Computed values

hydroxyl-covered (0001) face of alpha-Al2O3 with 15.3 bridged OH groups/nm², band of the bend of OH bonded to two Al and Hf (mixed with the rock of CH3 bonded to O; the highest in wavenumber of 3 such; one mode per cell) at the reacting site after the step O-H* + Hf(MeCp)2Me(OMe) → O-Hf(MeCp)2(OMe)* + CH4, 1.4 nm² cell; rev-vdW-DF2 (remark: such values missed their lab check in r2SCAN+rVV10; the product may have lower forms); harm. freq. 1130 cm^-1
α-cristobalite SiO2(101) surface with 4.9 single silanol groups per nm², band of the Si-O stretch of OH bonded to Si (mixed with the bend of OH bonded to Si; one mode per cell) at the reacting site after the step O-HfCl3* + H2O → O-HfCl2(OH)* + HCl (earlier: HfCl4 binds at O-H and loses Cl as HCl), 1.6 nm² cell; DFT-PBEsol (remark: such values missed their lab check in r2SCAN+rVV10; the product may have lower forms); harm. freq. 937 cm^-1
otherwise H-covered Ge(110), band of the bend of GeH bonded to three Ge (2 modes per cell) at the reacting site before the step SiH2Cl2(g) → SiHCl2* + H* (at two bonded surface atoms (bare Ge and bare Ge)), 1.4 nm² cell; r²SCAN+rVV10; intensity-weighted average harmonic wavenumber 578 cm^-1; harmonic wavenumber ν̃ of the deuterated analogue (D instead of H) 412 cm^-1
beta-trisilicon tetranitride, boron–carbon defect pair (B_{Si}–C_{N}), charge +1, C1 symmetry, local vibrational mode: the 3rd highest of 3, in a phonon gap; HSE06 at r²SCAN's lattice (remark: its lab check passed, but had no case like this); harm. freq. 853 cm^-1